Task: estimate the r²SCAN result for HgSe (P3221) (+2.4% uniaxial strain along [1-100], other dimensions held) (remark: doubtful: two programs disagree under PBEsol).
Answer: hole mass (harmonic mean over directions) 1.069 m_e
In experiments on unstrained HgSe (zinc blende, F-43m), the hole mass is 0.78 m_e (single value).

Q: What does GGA-PBEsol give for MgZn6S6Se (R3m) (-2% biaxial strain in the (0001) plane)?
A: The volume is 19.6 Å³/atom.

Task: estimate the MACE-MPA-0 (machine-learned potential) result for Al8P5As3 (Amm2) (Amm2 atomic arrangement with 54% mixed pairs).
Answer: energy of formation -0.57 eV/atom

Q: What does r²SCAN give for Al2Zr2TeSe (P4mm)?
A: The reflectance at 589 nm is 58.67 %, the refractive index at 589 nm is 2.641, the extinction coefficient at 589 nm is 3.507, the refractive index at 193 nm is 1.578 and the extinction coefficient at 193 nm is 2.368.

Q: What does r²SCAN give for CrPb4S2Te3 (I4mm)?
A: The density of states within about 0.2 eV of the Fermi level is 0.183 states/eV per atom, the spin polarisation near the Fermi level is 73.21 % and the largest spin moment on one atom is 3.882 μB.

Task: estimate the HSE result for Pb4SnS5 (R-3m).
Answer: calculated smallest direct gap 0.618 eV

Task: estimate the HSE result for Cs2CoSeSF (Cm) (+1% uniaxial strain along [11-20]).
Answer: calculated band gap 1.95 eV

Q: What does AM05 give for Ag2AlGaTe4 (Pc) (remark: doubtful: it includes the strain energy of another functional's geometry)?
A: The energy of formation is -0.23 eV/atom.

Q: What does LDA give for C26H10F4S4 (P2_1/c) (at p = 1 GPa) (remark: doubtful)?
A: The hole mass (harmonic mean over directions) is 4.394 m_e.

Task: estimate the PET-MAD-S 1.6 (machine-learned potential) result for B7N5P2 (I-4m2) (remark: without LO-TO splitting).
Answer: top optical phonon 1131 cm-1

Task: estimate the mBEEF result for baddeleyite-type TiO2 (P21/c) (remark: doubtful).
Answer: mean electron mass 2.25 m_e
Experimentally, TiO2 (anatase, I41/amd) has an electron mass of 1 m_e (approximate).

Task: estimate the PET-MAD-S 1.6 (machine-learned potential) result for Rh7Ag (Fm-3m) (biaxial ε_∥ = -2.4%, (001) plane).
Answer: energy relative to the unstrained cell 18.70 meV/atom and mean in-plane stress, positive in tension -9.262 GPa

Q: What does MACE-MPA-0+D3(BJ) (machine-learned potential) give for cubic ScPb2TaO6 (Fm-3m)?
A: The energy of formation is -2.57 eV/atom.

Task: estimate the SCAN result for HfTaSnSe6 (P3m1) (remark: doubtful: it includes the strain energy of another functional's geometry).
Answer: energy of formation -0.84 eV/atom

Task: estimate the rev-vdW-DF2 result for Hf2WS2Se4 (P3m1).
Answer: energy of formation -0.97 eV/atom

Task: estimate the GGA-PBEsol result for SmAuGe (Cmc2_1) (biaxial ε_∥ = -3%, (0001) plane).
Answer: net moment 0.00 μB/atom

Q: What does rev-vdW-DF2 give for Si6C5Sn (P3m1) (at 1 GPa)?
A: The volume is 12.7 Å³/atom.

Task: estimate the GGA-PBEsol result for Hf3CoBi (P21/m) (remark: without LO-TO splitting).
Answer: top optical phonon 303 cm-1

Q: What does LDA give for rock-salt SnP (Fm-3m)?
A: The volume is 20.6 Å³/atom.

Q: What does PBEsol+DMFT give for Ni7GaAs2 (I4/mmm)?
A: The calculated band gap is 0.00 eV.

Task: estimate the RPA@r2SCAN result for TeO2Br2 (P4/mmm).
Answer: energy of formation -0.46 eV/atom

Q: What does HSE give for FePtNi14 (Amm2)?
A: The calculated band gap is 0.00 eV.

Task: estimate the SevenNet-0 (machine-learned potential) result for SrTi2ZrO6 (P4/mmm) (remark: without LO-TO splitting).
Answer: top optical phonon 737 cm-1

Task: estimate the HISS result for NpRh2Ge2 (I4/mmm).
Answer: net moment 0.84 μB/atom